formula  system  functional  remark  smallest bond length d(O–Al) [Å]  longest O–Al bond length [Å]  oxygen–titanium bond distance to the adsorbate [Å]
amorphous Al2O3 with 7.2 OH groups/nm²  surface O atom (bonded to 2 Al, and to Ti of the adsorbate; 1.7 Å below the adsorbate-free surface's top heavy atom) beside intact adsorbed TiI4, 0.90 nm⁻² coverage  r2SCAN+rVV10  one small patch, and a learned potential made the glass; the surface is metastable, as it has a lower form; partly dissociated, with a bond stretched by over 18%; a bond of the surface opens  1.86  1.89  2.04